HSE06 run on Y2SiSe (space group No. 123) finished: Debye temperature ΘD from the average sound velocity = 357.5 K
PBEsol run on MgTa3 (space group No. 123) finished: Debye temperature ΘD from the average sound velocity = 286.7 K
rVV10 run on Ba3Na3AsSb2 (space group No. 189) finished: Debye temperature ΘD from the average sound velocity = 211.2 K
HSEsol run on MgLu2HfO6 (space group R-3) finished: Debye temperature ΘD from the average sound velocity = 421.1 K
PBEsol run on Sn2Cd2AsP3 (space group No. 5) finished: Debye temperature ΘD from the average sound velocity = 266.9 K
PET-MAD-S 1.6 (machine-learned potential) run on AlInBP3 (space group No. 8) finished: Debye temperature ΘD from the average sound velocity = 490.9 K
SevenNet-0 (machine-learned potential) run on MnCu2SiSe4 (space group No. 42) finished: Debye temperature ΘD from the average sound velocity = 213.1 K
PBEsol run on ZnPd2Au (space group No. 139) finished: Debye temperature ΘD from the average sound velocity = 242.8 K
PBEsol run on BaPbSe2 (space group P63/mmc) finished: Debye temperature ΘD from the average sound velocity = 194.0 K
PET-OMat-S (machine-learned potential) run on NaAgYInI6 (space group R3) finished: Debye temperature ΘD from the average sound velocity = 91.77 K
PET-OMAD-S (machine-learned potential) run on Al2GaP2N (space group No. 44) finished: Debye temperature ΘD from the average sound velocity = 517.1 K
r2SCAN run on SrMg2O3 (space group Immm) finished: Debye temperature ΘD from the average sound velocity = 617.5 K
PET-MAD-S 1.6+D3(BJ) (machine-learned potential) run on In4P3Sb (space group No. 38) finished: Debye temperature ΘD from the average sound velocity = 248.3 K
r2SCAN run on magnesium chromate (space group No. 63) finished: Debye temperature ΘD from the average sound velocity = 555.8 K
LDA run on AgScSe2 (space group No. 113) finished: Debye temperature ΘD from the average sound velocity = 283.2 K
PBEsol run on Pd4Te (space group No. 114) finished: Debye temperature ΘD from the average sound velocity = 221.1 K